compound & theory & remark & segregation energy referenced to the identical defect in bulk Al$_3$Sc (negative values favor segregation) [eV] \\
\hline
diffusion of the pair of substitutional Zn and a vacancy on Al sites along the Σ5 (310)[001] symmetric tilt grain boundary in L12 Al3Sc & DFT-PBEsol & not checked against measurements & -1.32 \\